First-principles data

GaMn (I41/amd), (112) surface
functional: r²SCAN
surface energy: 1.15 J/m²

V2SiO4 (Fd-3m), (310) surface
functional: r2SCAN+U
surface energy: 1.99 J/m²

KTcO5As (C2/c), (10-2) surface
functional: r²SCAN
surface energy: 0.66 J/m²

EuKCs2F6 (Fm-3m), (111) surface
functional: r2SCAN+rVV10
surface energy: 0.40 J/m²

ZrMnGe (Pnma), (210) surface
functional: r²SCAN
surface energy: 1.64 J/m²

ZnCo8Ti3Si4 (Pm-3m), (110) surface
functional: r²SCAN
surface energy: 2.26 J/m²

Fe6Ca5O14 (Cm), (11-1) surface
functional: r²SCAN
remark: may be polar
surface energy: 1.14 J/m²

Na2Ti3N4 (P-3m1), (0001) surface
functional: r²SCAN
surface energy: 0.50 J/m²

LaYCo2Ru2 (P-4m2), (110) surface
functional: GGA-PBEsol
surface energy: 1.71 J/m²

Co2Fe5 (R-3m), (10-10) surface
functional: r²SCAN
surface energy: 2.86 J/m²

GaCo2Ge (P-6m2), (10-10) surface
functional: r²SCAN
surface energy: 1.13 J/m²

Cs3As7 (F-43m), (110) surface
functional: r²SCAN
remark: perhaps lowered by a distortion
surface energy: 0.01 J/m²

NaPbSmO4 (P4122), (111) surface
functional: r²SCAN
remark: may be polar
surface energy: 0.94 J/m²

AlGaNi (F-43m), (111) surface, non-spin-polarized
functional: r²SCAN
surface energy: 1.40 J/m²

Be5B12 (R3m), (10-10) surface
functional: r²SCAN
surface energy: 1.70 J/m²

Mn2O5P (C2/c), (021) surface
functional: r²SCAN
surface energy: 0.92 J/m²